DFT results

In₃P₂As (space group I4̄m2), (100)-oriented surface, thickness t = 6.4 Å / PET-OMat-S (machine-learned potential) / surface energy 0.56 J/m2
B11 ZrAg (space group P4/nmm), (001)-oriented surface, thickness t = 13.1 Å / GGA-PBEsol / surface energy 2.49 J/m2
TlSe (space group P6₃/mmc), (101̄0)-oriented surface, thickness t = 4.5 Å / GGA-PBE / surface energy 0.14 J/m2
Ni₃Al₄ (space group C2/m), (001)-oriented surface, thickness t = 4.6 Å / GGA-PBE / surface energy 1.41 J/m2